Simulation summary

Formula, Case, Functional, Remark, Lower limit of log10(uptake rate on TiN(100) / uptake rate on Si3N4) at 350 °C, Upper-bound log10 uptake-rate ratio TiN(100)/Si3N4 at 350 °C
bare TiN(100) versus amorphous Si3N4 with 4.3 NH2 and 4.3 NH per nm², "initial uptake of RuO4 after the inhibitor ethanol (100 Pa; a layer with a one-molecule gap in each cell wherever it stays), precursor at 10 Pa", transition-state theory on optB88-vdW//r²SCAN+rVV10 (no better than guessing on published processes), "r2SCAN+rVV10 missed its lab check on sticking probabilities; first steps on ideal surfaces, not a film's selectivity; one patch of a glass that a learned potential made; the limits are for a further step that takes 1 s or no time; the slab has a lower form; this approach missed its lab check on selectivity; uptake on Si3N4 is rough; uptake on TiN(100) is rough", 6.7, 8.4